DFT results

Crystal  Symmetry  Case  experimental value  Theory  Remark  Largest spin moment on one atom [μB]
R-phase BiFeO3  -  -  ordered moment = 3.75 μB (R3c, for Fe)  vdW-DF-C09  -  3.694
MnZnTi2O6  R3, no. 146  -  -  r²SCAN+rVV10  -  4.219
Sn2NiF6  P-3, no. 147  (10-10) surface, 10.1 Å film  -  DFT-r2SCAN  -  1.734
Al4CO4  Cmc21, no. 36  Al-site Nb (Nb_Al) (site 3 of 3), 6.25% Nb  -  DFT-PBEsol  doubtful: differences from other cells or methods may come from unequal k-meshes, smearings or other settings  0.782
Sr2MgRhO6  I4/m  (100) surface, 11.0 Å film  -  DFT-HSE06  not the ground state  1.222
Fe2Nb2O7  C2/m, no. 12  -  -  MVS  -  3.687
Cr2Se2ClI  Pmm2  sheet, 2 layers  -  DFT-HSE06  -  3.140
InMnF3  Ama2, no. 40  -  -  TASK  not the ground state  4.658